Computed values

Task: estimate the rev-vdW-DF2 result for NH3 adsorbed on Ir(111) precovered with 7.8 NH per nm² (1.03 nm² cell).
Answer: closest N(ads)–Ir(surf) contact 2.17 angstrom and maximum N–H bond distance in the adsorbate 1.03 angstrom